Simulation summary

Q: What does DFT (r2SCAN) give for ZnLa7Ca16Sb8O48 (P1)?
A: The ρ is 5.12 g/cm3, the decomposition energy (negative if stable) is 74 meV atom⁻¹, the cohesive energy per atom is 5.50 eV/atom and the total density of states (TDOS) at E_F is 0.18 per eV per atom.

Task: estimate the DFT (PBEsol) result for Pt2ZrAl (P63/mmc).
Answer: ρ 12.50 g/cm3, decomposition energy (negative if stable) -49 meV atom⁻¹ and total density of states (TDOS) at E_F 0.59 per eV per atom

Task: estimate the r2SCAN+rVV10 result for tetragonal thallium indium ditelluride (I4/mcm).
Answer: ρ 7.27 g/cm3, decomposition energy (negative if stable) -78 meV atom⁻¹ and cohesive energy per atom 2.98 eV/atom

Q: What does DFT (r2SCAN) give for TaPbO2N (P3_1)?
A: The ρ is 10.66 g/cm3, the decomposition energy (negative if stable) is 101 meV atom⁻¹ and the cohesive energy per atom is 6.05 eV/atom.